{"formula": "MgAc2O4", "sg": "I4/mmm", "case": "(100) surface, 5.9 Å film", "xc": "MACE-MPA-0 (machine-learned potential)", "specific surface energy [J/m^2]": 1.19}
{"formula": "hcp Ca", "sg": "#194", "xc": "r2SCAN", "electronic DOS in a window of about ±0.2 eV centered on the Fermi energy [states/eV per atom]": 1.207, "mean magnitude of the group velocity on the Fermi surface [10⁵ m/s]": 4.025}
{"formula": "AgBr₂Cl₆Cu₃", "sg": "#8", "xc": "optB88-vdW", "total magnetic moment per atom [Bohr magnetons per atom]": 0.00}
{"formula": "B₂C₂Mg(001)", "sg": "#58", "case": "5.5 Å slab", "xc": "PBEsol", "conduction band minimum below the vacuum level [eV]": 3.91}
{"formula": "Zr2NiAsP", "sg": "P63/mmc", "case": "neutral Ni-on-As antisite, 30-atom cell", "xc": "PBEsol+DMFT", "largest persistent d-electron local moment in the paramagnet [μB]": 0.098, "maximum equal-time d-shell moment [μB]": 1.039}
{"formula": "Au₄Sc₅Zr", "sg": "#123", "xc": "SOGGA", "calculated band gap E_g [eV]": 0.00}
{"formula": "CaF₆Mn(010)", "sg": "#12", "case": "14.3 Å slab", "xc": "r2SCAN+rVV10", "conduction band minimum below the vacuum level [eV]": 5.96}
{"formula": "AsCaPt(110)", "sg": "#26", "case": "7.8 Å slab", "xc": "HISS", "IP [eV]": 3.77}
{"formula": "Ca₃CuPd(010)", "sg": "#11", "case": "4.2 Å slab", "xc": "PBEsol", "electronic DOS in a window of about ±0.2 eV centered on the Fermi energy [states/eV per atom]": 0.654}
{"formula": "BeCd₃Te₄", "sg": "#215", "case": "Zn dopant on a Cd site, 1 in every 12 substituted", "xc": "PBEsol", "remark": "doubtful", "ΔE_sub [eV]": -0.02}
{"formula": "TaNb2MoS8", "sg": "P1", "case": "Sb substituting for Nb (site 2 of 2), 1 in 4", "xc": "PBEsol", "electronic DOS in a window of about ±0.4 eV centered on the Fermi energy [states/eV per atom]": 0.515}
{"formula": "Cu₂GeLa₂Sn", "sg": "#187", "case": "neutral Ge antisite on the Sn site, 24-atom host supercell, chemical potentials taken from the elemental phases", "xc": "PET-OMAD-S (machine-learned potential)", "formation enthalpy [eV]": -0.21}